At the PBEsol level, structure no. 109115 of silicon after addition of 1 boron and 1 hydrogen and removal of 3 silicon atom(s) shows an energy referenced to the starting point of -0.38 eV.